First-principles data

At the PBEsol ΔSCF on r²SCAN+rVV10 geometries level, a C atom (in a molecule with no bond to the surface; bonded to 2 H, C and P) of intact adsorbed BuPO3H2 on hydroxylated α-Al2O3(0001), with 15.3 bridging OH per nm² (coverage 0.73 per nm²) (remark: its lab check passed, but had no case like this) shows an E_B(C 1s) (adsorbate-free surface E_vac = 0, calibrated to one experimental line) of 289.59 eV.